First-principles data

When MoTiGe (No. 62) is calculated with HSE, the theoretical band-gap energy is 0.00 eV.